Computed values

Ti4Ru(11-20) surface (space group R-3m, #166), 6.6 Å film | DFT-PBEsol | work function: 4.42 eV
Ba3RuN3(0001) surface (space group P63/m, #176), 8.2 Å film | DFT (r2SCAN) | DOS near E_F (about ±0.2 eV): 1.131 states/eV per atom
RhAuIn4, (101)-oriented slab, about 7 Å thick ({111} on the underlying cubic axes), with Tl for the outermost In | hybrid DFT (HSE06) (remark: doubtful) | DOS near E_F (about ±0.2 eV): 0.422 states/eV per atom
Mg2Zn2Al (space group P4/mbm), (100) surface, 9.9 Å film | DFT-PBEsol | DOS near E_F (about ±0.2 eV): 0.429 states/eV per atom
K2RuBr6 (space group C2/m), (110) surface, 11.7 Å film | v2-sregTM | net magnetic moment μ: 0.22 μ_B/atom
Ta3Nb2CrC6 (space group P3m1, #156), Mn(Cr) center, 1 in 4 | hybrid DFT (HSE06) | DOS near E_F (about ±0.4 eV): 0.250 states/eV per atom | spin polarisation of the electronic states near the Fermi level: -4.87 % | net μ_spin per cell: 10.78 Bohr magnetons | highest spin moment of any atom: 3.443 Bohr magnetons
CoPdZrSi2 (space group F222, #22) | hybrid DFT (HSE06) | DOS near E_F (about ±0.4 eV): 0.417 states/eV per atom | G_H: 99.91 GPa | modulus of elasticity (Hill average): 255.0 GPa | Co2ZrSi2–Pd2ZrSi2 mixing energy (I4/mmm endmembers as reference): 91.65 meV/atom | ν (Hill average): 0.276 | v_L (polycrystal): 6.677 km s⁻¹
HgZn2Te3 (space group Imm2, #44) | DFT (r2SCAN) | V/N: 30.7 Å3/atom
Ca2Pd2In3(001) surface (space group C2/m, #12), 13.6 Å film | r2SCAN+D3(BJ)-ATM | DOS near E_F (about ±0.2 eV): 0.624 states/eV per atom
Pt2NiCu2Al7 (space group Cm, #8) | DFT (r2SCAN) | cell length a: 7.055 Å | lattice constant b: 4.073 Å | unit-cell edge length c: 13.59 Å
B1 LaN | hybrid DFT (HSE06) | calculated energy band gap: 0.73 eV
CoAg(11-20) surface (space group P3m1, #156), 4.0 Å film | hybrid DFT (HSE06) (remark: doubtful: the cells may be in different spin or electronic states, so their differences needn't come from the stated change) | work function: 3.99 eV